Task: estimate the rVV10 result for N6Zn (P2_1/c) (-1.5% [010] uniaxial strain) (remark: without LO-TO splitting).
Answer: ω_max(Γ) 2182 cm-1